formula  symmetry  case  method  calculated E_gap [eV]  observed
Ga2AlInAs3Sb  Cm  -1% isotropic strain within the (100) plane  GW (G0W0 from HSE06)  1.3  -
NbRuCo2  P4/mmm  applied [001]–[110] shear of +3%  r²SCAN  0.0  -
aluminum antimonide  P42/mnm  with the lattice vectors of GaSb  GW (G0W0 from HSE06)  1.6  unstrained AlSb (F-43m): band gap 1.58 eV (indirect)
BeHg3Te3S  R3m  -  HSE06  1.0  -